Q: What does transition-state theory on HSE06-D3(BJ)//r²SCAN+rVV10 give for HfCl4 adsorbed on a full inhibitor layer of tris(dimethylamino)(methyl)silane (bound by SiMe(NMe2)3 + H* → SiC5H15N2* + C2H7N; 1.4 per nm²) on amorphous SiO2 with 4.1 OH per nm² (1.45 nm² cell, gas at 10 Pa) (remark: not checked against measurements; one patch of a glass that a learned potential made; the slab has a lower form; with estimated vibrations)?
A: The log10 θeq of the intact molecule at 250 °C, neglecting reactions is -5.1.